Calculated properties

When BeNiTi2 (Pmmn) is calculated with r²SCAN, the formation energy from the elements is -0.24 eV/atom.
When Ru5Fe3Ba2K2As4P4 (P1) is calculated with r²SCAN, the K0 is 57 GPa.
When ZnMn2As2 (P4_2/nmc) is calculated with r²SCAN, the K0 is 61 GPa.
When the NiFeY6(031) surface (P2_1/m) is calculated with r²SCAN, the surface energy γ is 1.02 J/m2.